Simulation summary

Q: What does vdW-DF-C09 give for Au substituting for Zn in SrMg2Zn2Ge2 [R-3m] (1 in 8) (remark: doubtful)?
A: The density of states within about 0.4 eV of the Fermi level is 0.242 states/eV per atom.

Q: What does r2SCAN+rVV10 give for a neutral Ni-on-Ir antisite in HfIrRhNi [Pmmm, no. 47] (32-atom cell)?
A: The density of states within about 0.4 eV of the Fermi level is 0.796 states/eV per atom.

Q: What does rev-vdW-DF2 give for Te-site Br (site 3 of 4) in W3MoSe4Te4 [Pm, no. 6] (12.5% Br)?
A: The density of states within about 0.4 eV of the Fermi level is 0.308 states/eV per atom.

Task: estimate the HSE06 result for In substituting for Ga in YScCu2Ga2 [P-3m1] (1 in 12).
Answer: density of states within about 0.4 eV of the Fermi level 0.368 states/eV per atom

Q: What does PBEsol give for Cr3Si-type Nb3Rh?
A: The density of states within about 0.4 eV of the Fermi level is 0.912 states/eV per atom.

Task: estimate the SCAN+rVV10 result for SrVO3 [R-3m, no. 166] (remark: doubtful: the cells may be in different spin or electronic states, so their differences needn't come from the stated change).
Answer: density of states within about 0.4 eV of the Fermi level 0.346 states/eV per atom

Task: estimate the PBEsol result for a neutral Ag monovacancy (6-fold site) in Ti3Ag3S8 [R-3m, no. 166] (28-atom cell).
Answer: density of states within about 0.4 eV of the Fermi level 0.296 states/eV per atom

Q: What does PBEsol give for a neutral Sc monovacancy in Sc3SnO [Pm-3m, no. 221] (35-atom cell)?
A: The density of states within about 0.4 eV of the Fermi level is 0.895 states/eV per atom.

Q: What does MS1 give for ordered Hf1.5Ti0.5N [Amm2, no. 38]?
A: The density of states within about 0.4 eV of the Fermi level is 0.437 states/eV per atom.

Task: estimate the PBEsol result for Ta3Ru [Pm-3n, no. 223].
Answer: density of states within about 0.4 eV of the Fermi level 0.622 states/eV per atom

Task: estimate the PBEsol result for a neutral H interstitial defect in Au3InSnBi [R3, no. 146] (24-atom cell).
Answer: density of states within about 0.4 eV of the Fermi level 0.398 states/eV per atom

Task: estimate the r2SCAN result for a neutral Pt monovacancy in La2PtSi2 [C2/m, no. 12] (30-atom cell).
Answer: density of states within about 0.4 eV of the Fermi level 0.617 states/eV per atom